Simulation summary

## CH3C(CH2)(O)C(CH2)CH2 adsorbate on Ru(10-11)
rev-vdW-DF2 results
q_ads (Bader): -1.05 e
adsorption-induced work function change at a coverage of one adsorbate per 0.93 nm²: -0.88 eV
highest unscaled harmonic adsorbate frequency ω_max: 3061 cm⁻¹

## CH3C(CH2)CH2 adsorbate on Mo(321)
rev-vdW-DF2 results
q_ads (Bader): -0.66 e
adsorption-induced work function change at a coverage of one adsorbate per 1.11 nm²: -0.45 eV
highest unscaled harmonic adsorbate frequency ω_max: 3011 cm⁻¹

## ZrCl4 on clean Co(0001), coverage 1.19 per nm², intact
r2SCAN+rVV10 results
adsorbate net charge from Bader analysis: -0.64 e
change in work function on adsorption (ΔΦ): -0.36 eV
magnitude of the net Hirshfeld spin moment on the adsorbate: 0.35 μ_B

## Mo(NH2)(PF3) adsorbed on Mo/N-terminated β-Mo2N(001)
rev-vdW-DF2 results
remark: some starts fell apart, so it may be short-lived
q_ads (Bader): -0.54 e
adsorption-induced work function change at a coverage of one adsorbate per 1.08 nm²: -0.07 eV
highest unscaled harmonic adsorbate frequency ω_max: 3426 cm⁻¹